{"formula": "tetragonal Ga2PdIrSr(100) slab", "sg": "P4/nmm, #129", "case": "film thickness 6.5 Å", "xc": "PBEsol", "surface formation energy [J/m²]": 1.14}
{"formula": "orthorhombic ZnCa2O3(100) slab", "sg": "Cmc21, #36", "case": "film thickness 11.2 Å", "xc": "rigid-ion Morse (force field)", "surface formation energy [J/m²]": 0.81}
{"formula": "cubic CrW(110) slab", "sg": "Pm-3m, #221", "case": "film thickness 10.6 Å", "xc": "r2SCAN", "surface formation energy [J/m²]": 3.55}
{"formula": "orthorhombic CdMgTe2(110) slab", "sg": "Pmn21, #31", "case": "film thickness 11.9 Å", "xc": "MACE-MPA-0 (machine-learned potential)", "surface formation energy [J/m²]": 0.21}
{"formula": "rhombohedral Al4Cu3(11-20) slab", "sg": "R-3m, #166", "case": "film thickness 5.6 Å", "xc": "EAM (force field)", "surface formation energy [J/m²]": 1.34}
{"formula": "tetragonal HfNiAs2(100) slab", "sg": "P4/nmm, #129", "case": "film thickness 9.5 Å", "xc": "PET-OMat-S (machine-learned potential)", "surface formation energy [J/m²]": 1.07}
{"formula": "rhombohedral Pd2Te3(10-11) slab", "sg": "R-3c, #167", "case": "film thickness 8.6 Å", "xc": "PBEsol", "surface formation energy [J/m²]": 0.57}
{"formula": "trigonal Cu2SrBaSi2(11-20) slab", "sg": "P-3m1, #164", "case": "film thickness 8.2 Å", "xc": "LDA", "remark": "doubtful: it includes the strain energy of another functional's geometry", "surface formation energy [J/m²]": 1.14}
{"formula": "orthorhombic WYN2(001) slab", "sg": "Pnma, #62", "case": "film thickness 10.4 Å", "xc": "PBEsol", "surface formation energy [J/m²]": 2.45}
{"formula": "tetragonal CuPdV3(110) slab", "sg": "I4mm, #107", "case": "film thickness 4.2 Å", "xc": "PBEsol", "surface formation energy [J/m²]": 2.30}
{"formula": "tetragonal Al2Sc2La(100) slab", "sg": "P4/mbm, #127", "case": "film thickness 4.3 Å", "xc": "HISS+SOC", "remark": "doubtful: it includes the strain energy of another functional's geometry", "surface formation energy [J/m²]": 1.39}
{"formula": "monoclinic Hf2YCa3As6(010) slab", "sg": "C2/m, #12", "case": "film thickness 5.9 Å", "xc": "r2SCAN", "surface formation energy [J/m²]": 1.30}
{"formula": "Cu2HgGeS3Te", "sg": "Cm", "case": "(010) surface, 11.9 Å film", "xc": "rev-vdW-DF2", "remark": "doubtful: it includes the strain energy of another functional's geometry", "surface formation energy [J/m²]": 0.49}
{"formula": "L21 GaCo2Nb(110) slab", "case": "film thickness 6.2 Å", "xc": "BEEF-vdW", "remark": "doubtful: it includes the strain energy of another functional's geometry", "surface formation energy [J/m²]": 2.05}
{"formula": "MnAl4", "sg": "I4/m", "case": "(110) surface, 4.4 Å film", "xc": "PBEsol+SOC", "surface formation energy [J/m²]": 1.53}
{"formula": "trigonal Sn2HfSc3C2(11-20) slab", "sg": "P3m1, #156", "case": "film thickness 5.0 Å", "xc": "HSE06", "remark": "doubtful: it includes the strain energy of another functional's geometry", "surface formation energy [J/m²]": 1.81}
{"formula": "tetragonal Ag4Sr(100) slab", "sg": "I4/mmm, #139", "case": "film thickness 6.4 Å", "xc": "r2SCAN+SOC", "surface formation energy [J/m²]": 0.79}
{"formula": "orthorhombic GaIn2Sc2N5(010) slab", "sg": "Immm, #71", "case": "film thickness 9.1 Å", "xc": "r2SCAN+rVV10", "surface formation energy [J/m²]": 1.27}
{"formula": "tetragonal Al4AuSc5(110) slab", "sg": "P4/mmm, #123", "case": "film thickness 4.8 Å", "xc": "HSEsol", "remark": "doubtful: it includes the strain energy of another functional's geometry", "surface formation energy [J/m²]": 1.43}
{"formula": "monoclinic Zn9Mg2Ca(100) slab", "sg": "C2/m, #12", "case": "film thickness 8.5 Å", "xc": "r2SCAN+D4", "surface formation energy [J/m²]": 1.13}
{"formula": "trigonal NiCo2La6(11-20) slab", "sg": "P-31m, #162", "case": "film thickness 10.3 Å", "xc": "PET-OMat-S (machine-learned potential)", "surface formation energy [J/m²]": 0.66}
{"formula": "rhombohedral ZnCaAsH(11-20) slab", "sg": "R-3m, #166", "case": "film thickness 6.1 Å", "xc": "HSE06", "surface formation energy [J/m²]": 0.70}
{"formula": "rhombohedral Zr3C(11-20) slab", "sg": "R-3m, #166", "case": "film thickness 8.1 Å", "xc": "PET-MAD-S 1.6 (machine-learned potential)", "surface formation energy [J/m²]": 2.18}
{"formula": "tetragonal Pt4RhV5(110) slab", "sg": "P4/mmm, #123", "case": "film thickness 5.7 Å", "xc": "PBEsol", "surface formation energy [J/m²]": 2.94}